First-principles data

W$_2$VSi$_3$C$_6$ [P3m1, no. 156]
functional: SCAN
remark: doubtful: it includes the strain energy of another functional's geometry
energy of formation: 0.18 eV per atom

CdAgScP$_2$ [P3m1, no. 156]
functional: BEEF-vdW
volume: 19.9 Å³ per atom

ordered Ta$_{0.5}$Nb$_{0.5}$N [Pmma, no. 51], superlattice with a 1 + 1 repeat
functional: DFT-HSE06
density of states within about 0.4 eV of the Fermi level: 0.129 states/eV per atom

TiHfZr$_2$Si$_4$ [Pm, no. 6], superlattice with a 1 + 1 repeat
functional: LAK
theoretical band gap: 0.00 eV

PtCeSi [I4$_1$md, no. 109]
functional: TM
volume: 20.2 Å³ per atom

MoCrO$_4$ [R3m, no. 160], superlattice with a 1 + 1 repeat
functional: r2SCAN+rVV10
energy of formation: -1.89 eV per atom

TaNiP [Pnma]
functional: PBEsol+DMFT
theoretical band gap: 0.00 eV

bismuth trioxide (Bi$_2$O$_3$) [P-3m1, no. 164]
functional: MS1
theoretical band gap: 1.20 eV
measured: Bi2O3 (α): band gap = 2.85 eV (indirect)

FeAgCl$_3$I [P1, no. 1]
functional: DFT-PBEsol
mean electron mass: 1.69 electron masses

Ga$_2$TiCd [P4/mmm, no. 123]
functional: DFT-HSE06
elastic constant C33: 190.4 GPa
elastic constant C44: 41.28 GPa
Poisson's ratio (Hill average): 0.276
longitudinal speed of sound in a polycrystal: 4.827 km/s
transverse speed of sound in a polycrystal: 2.683 km/s
elastic Debye temperature: 347.6 K

Li2Nb2FeRuPb2 [P-4m2], 1 + 1 superlattice
functional: SevenNet-0+D3(BJ) (machine-learned potential)
bulk modulus: 141 GPa

ordered Mo$_{0.5}$W$_{0.5}$N$_2$ [P-6m2, no. 187], superlattice with a 1 + 1 repeat
functional: DFT-PBEsol
remark: doubtful
static permittivity: 14.4

HgInAg$_6$Mg$_4$ [P2$_1$/m, no. 11], superlattice with a 2 + 2 repeat
functional: DFT-PBEsol
volume: 18.0 Å³ per atom

Pb$_3$SeSI$_2$ [P2/m, no. 10], superlattice with a 2 + 2 repeat
functional: DFT-PBEsol
volume: 34.7 Å³ per atom

RhAuS$_2$ [P2/c, no. 13]
functional: optPBE-vdW
theoretical band gap: 0.19 eV

Ca2In2S5, sheet
functional: rVV10
electron affinity: 5.03 eV

Ir$_3$Ru$_3$V$_2$ [R-3m, no. 166], superlattice with a 2 + 2 repeat
functional: SOGGA
energy of formation: -0.30 eV per atom

CoFeTa$_2$Zr$_2$ [P42$_1$2, no. 90], superlattice with a 1 + 1 repeat
functional: MACE-MPA-0 (machine-learned potential)
energy of formation: -0.15 eV per atom

chalcopyrite magnesium silicon arsenide
functional: SCAN+rVV10
volume: 23.2 Å³ per atom

Ni$_8$N [Fm-3m, no. 225]
functional: DFT-HSE06
density of states within about 0.4 eV of the Fermi level: 0.393 states/eV per atom
spin polarisation near the Fermi level: -70.48 %
largest spin moment on one atom: 0.776 μB

ZrHfCS [P-6m2, no. 187]
functional: DFT-r2SCAN
lattice constant a: 3.403 Å
lattice constant c: 12.11 Å
density: 8.579 g/cm³
mean distance to the nearest neighbour: 2.393 Å
mean distance from S to its 6 nearest neighbours: 2.676 Å

Nb$_3$Te [Pm-3n, no. 223]
functional: PBEsol+DMFT
largest lasting moment of a d shell in the paramagnet: 0.082 μB
largest instantaneous moment of a d shell: 1.737 μB
mass enhancement of the quasiparticles: 1.102

NiFeTa$_3$ [Cmme, no. 67], superlattice with a 2 + 2 repeat
functional: DFT-HSE06
remark: doubtful: it includes the strain energy of another functional's geometry
energy of formation: -0.02 eV per atom

LaPt4 [I4/mmm]
functional: DFT-HSE06
volume: 19.0 Å³ per atom